With LAK, we obtain for the (110) face of La<sub>2</sub>MgO<sub>4</sub> (space group Cmce) (slab thickness = 5.0 Å) (remark: doubtful: it includes the strain energy of another functional's geometry) a surface energy σ of 1.2 J/m2.
With r²SCAN+D3(BJ)+SOC, we obtain for the Pt<sub>Au</sub> defect (3-fold site) in Al<sub>2</sub>Au<sub>4</sub>Sr<sub>3</sub> (space group C2/m) (substituted fraction x = 1/12) a DOS within ~0.4 eV of E<sub>F</sub> of 0.498 states/eV per atom.